Simulation summary

T-phase (P42/nmc) HfO<sub>2</sub> (101) film with 6 layers of metal ions and vacuum on both sides, Miller indices based on a 3.6 × 3.6 × 5.2 Å unit cell, unpassivated, 1 Ca_Hf + 1 V_O per 45 Å² cell, Ca in the first subsurface cation layer
functional: LDA on r2SCAN+rVV10 geometries
remark: the same calculation in r2SCAN+rVV10 missed its lab check; the doped film is only metastable; the doped film is only metastable with the dopants in the middle
segregation energy from the film's middle (negative if favorable): -0.844 eV per Ca